Computed values

Within r2SCAN+rVV10, Sn₂PuRbBr₈ (P-1, No. 2) is found to have a spacing between the uppermost valence band and the next one of like spin of 0.15 eV and an energy spacing ΔE between the α- and β-spin valence-band tops of 1.03 eV. Within r2SCAN+U+rVV10, Tl₂NiSe₂O₆ (C2/m, No. 12) is found to have a spacing between the uppermost valence band and the next one of like spin of 0.11 eV. FeCmO₃ (Pnma, No. 62) was studied in r2SCAN+U, where its spacing between the uppermost valence band and the next one of like spin equals 0.00 eV. Within r2SCAN, cupromolybdite (Mo₂Cu₃O₉) is found to have a spacing between the uppermost valence band and the next one of like spin of 0.00 eV.